First-principles data

amorphous SiO2 with 4.1 OH/nm², reaction O-H* + O-AlMeCl* → (O)2AlCl* + CH4 (later ligand exchange; following O-H* + AlMe2Cl → O-AlMeCl* + CH4; the grafted Al is bonded to one O and one OH of the surface), 1.45 nm² supercell by transition-state theory on HSE06-D3(BJ)//r2SCAN+rVV10 (remark: r2SCAN+rVV10 missed its lab check on barriers; one patch of a glass that a learned potential made) => log10 of the rate constant in s⁻¹ at 100 °C -4.4, log10 of the rate constant in s⁻¹ at 200 °C -0.7, log10 of the rate constant in s⁻¹ at 300 °C 1.7, log10 of the rate constant in s⁻¹ at 400 °C 3.4
H-covered Si(100)-(2×1) at 1 ML (one H per dimer atom), reaction Si-H* + InMe3 → Si-InMe2* + CH4 (ligand exchange on a hydrogen-ended surface), 1.18 nm² supercell by transition-state theory on ωB97M-V//r2SCAN+rVV10 with a CCSD(T) cluster correction (remark: not checked against measurements) => log k (base 10, s⁻¹) referenced to the adsorbed state, T = 300 °C 0.9, log k (base 10, s⁻¹) referenced to the adsorbed state, T = 400 °C 2.6
H-precovered Si(001)-(2×1), reaction site excepted, with one P atom as the nearest non-bonded top-layer neighbour of like type, reaction SiH2Cl2(g) → SiH2Cl* + Cl* (dissociative adsorption) at the two atoms of one dimer (bare Si and bare Si), P without H, 2.36 nm² supercell by transition-state theory on rev-vdW-DF2//r2SCAN+rVV10 (remark: r2SCAN+rVV10 missed its lab check on barriers) => log k (base 10, s⁻¹) referenced to the adsorbed state, T = 800 °C 11.4, log k (base 10, s⁻¹) referenced to the adsorbed state, T = 1000 °C 11.5
otherwise adsorbate-free Si(001)-(2×1) capped by one monolayer of Ge, reaction SiH2* → Si* + H2(g) (elimination from an adsorbed fragment; the group's H leaves with one of its own H atoms) bridging the two atoms of one dimer (Ge and Ge), 2.36 nm² supercell by transition-state theory on r2SCAN+rVV10 (remark: not checked against measurements; a higher saddle may lie on the way) => log10 of the rate constant in s⁻¹ at 400 °C 0.5, log10 of the rate constant in s⁻¹ at 600 °C 3.3, log10 of the rate constant in s⁻¹ at 800 °C 5.2, log10 of the rate constant in s⁻¹ at 1000 °C 6.4
clean AlAs (110) facet, reaction Sb (adatom) + As (top layer) → Sb (top layer) + As (adatom) (an adatom's exchange into the top layer), 1.36 nm² supercell by transition-state theory on r2SCAN+rVV10 (remark: not checked against measurements; a lower path may exist) => log10 of the rate constant in s⁻¹ at 400 °C 1.7, log10 of the rate constant in s⁻¹ at 550 °C 3.7, log10 of the rate constant in s⁻¹ at 700 °C 5.0
clean monoclinic ZrO2(-111), reaction HfCl3* → HfCl2* + Cl* (further dissociation; following HfCl4 → HfCl3* + Cl*; the grafted Hf is bonded to two O of the surface), 1.33 nm² supercell by transition-state theory on HSE06-D3(BJ)//r2SCAN+rVV10 (remark: not checked against measurements) => log10 of the rate constant in s⁻¹ at 100 °C 2.3, log10 of the rate constant in s⁻¹ at 200 °C 4.5, log10 of the rate constant in s⁻¹ at 300 °C 5.9, log10 of the rate constant in s⁻¹ at 400 °C 6.9
bilayer-stepped 4H-SiC(0001):H surface, reaction H* + H* → H2(g) (recombinative desorption) at an atom of a step's edge and the lower terrace's nearest (C-H and Si-H), 2.62 nm² supercell by transition-state theory on rev-vdW-DF2//r2SCAN+rVV10 (remark: r2SCAN+rVV10 missed its lab check on barriers) => log10 of the rate constant in s⁻¹ at 1100 °C 1.6, log10 of the rate constant in s⁻¹ at 1350 °C 3.7, log10 of the rate constant in s⁻¹ at 1600 °C 5.2
Ge(100) 2×1 with both atoms of every dimer bearing one Cl, etch step (*Ge)GeCl3 + Cl(g) → *Ge• + GeCl4(g) (Cl• breaking the last Ge-Ge back bond; once the site has reacted with 2 Cl2), 1.28 nm² supercell by transition-state theory on HSE06-D3(BJ)//r2SCAN+rVV10 (remark: this method missed its lab check on barriers; includes the strain of a crowded layer; semilocal DFT tends to lower or remove radicals' barriers) => common logarithm of the elementary-step rate constant in s⁻¹ at 25 °C, referenced to the adsorbed state 5.1, common logarithm of the elementary-step rate constant in s⁻¹ at 250 °C, referenced to the adsorbed state 8.2, common logarithm of the elementary-step rate constant in s⁻¹ at 600 °C, referenced to the adsorbed state 9.8